compound  symmetry  case  experimental value  method  remark  result
tetragonal Zr2Pd2GaBi  I-42d  (101) face, outermost layer Pd, subsurface ZrBi, Pd and ZrGa and, on the other side, outermost layer ZrBi, subsurface Pd and ZrGa  -  r2SCAN  -  averaged surface energy E_surf 1.48 J/m²; average isotropic surface stress (positive = tensile) 1.9 N/m
ThO2  Fm-3m  (111) surface, ending in O over Th, from the bulk band edges  -  r2SCAN  -  electron affinity (EA) 1.39 eV
tetragonal Mg2CdZnSe4  I-42m  zinc-site aluminum, under the most favorable growth conditions for the defect  -  r2SCAN+rVV10 with HSE06 band edges  -  defect formation energy at the valence band maximum (q = +1) -1.83 eV; defect formation energy at the valence band maximum (q = 0) 0.84 eV
tetragonal Ca2ZnO2Br2  I4/mmm  -  -  HSE06  -  theoretical monolayer bandgap E_g 3.61 eV
monoclinic Sr2CaWO6  P2_1/c  strontium monovacancy  -  HSE06  -  (+1/+2) double donor level above the valence band 0.88 eV; (+1/+2) double donor level below the conduction band 3.75 eV
GaTe1−xSex (x = 0.636)  P6_3/mmc  random alloy  -  HSE06  -  theoretical fundamental gap including spin–orbit effects 1.51 eV; theoretical minimum vertical gap between the valence and conduction bands 1.64 eV; theoretical band gap bowing parameter 0.07 eV
trigonal CaTiTeO6  P312  tellurium-site antimony, under the most favorable growth conditions for the defect  -  r2SCAN with HSE06 band edges  further charges may be stable  defect formation energy at the valence band maximum (q = +1) 2.23 eV; defect formation energy at the valence band maximum (q = 0) 2.06 eV; defect formation energy at the valence band maximum (q = -1) 3.44 eV
powellite (calcium molybdenum oxide)  -  molybdenum-site niobium  -  r2SCAN with HSE06 band edges  further charges may be stable  0–0 transition energy for electron capture starting from charge state 0 3.43 eV; reorganization energy for electron capture by the q = 0 defect 1.16 eV; mean phonon energy ħω for electron capture at q = 0 57 meV; lower limit of the Huang-Rhys parameter for electron capture at q = 0 20.5; configuration-coordinate crossing-point barrier for electron capture by the 0 charge state 1.11 eV; free-to-bound emission peak (radiative electron capture, initial q = 0) 2.27 eV
hcp zinc metal  P6_3/mmc  (0001) face, outermost layer Zn, subsurface Zn  surface energy 0.575 J/m² (hcp, single crystal, (0001) face, cleavage)  r2SCAN  -  E_surf 0.39 J/m²
monoclinic bismuth monophosphide  C2/m  -  -  r2SCAN+rVV10  -  exfoliation energy per unit area 29.3 meV/Å²; E_exfoliation 143 meV/atom; N(E_F) of the monolayer 0.11 per eV per atom; monolayer WF 4.14 eV; layer thickness z_max − z_min from atomic coordinates 2.87 angstrom
tetragonal Si2BP  I-42d  (101) face, outermost layer half a layer of Si, subsurface P, from the bulk band edges  -  r2SCAN  -  electron affinity (EA) 4.64 eV
monoclinic Au2TiTe3  C2/m  (010) face, outermost layer Au2TiTe3, subsurface Au2TiTe3  -  r2SCAN+rVV10  -  outward relaxation of surface Ti atoms relative to the slab center -0.61 angstrom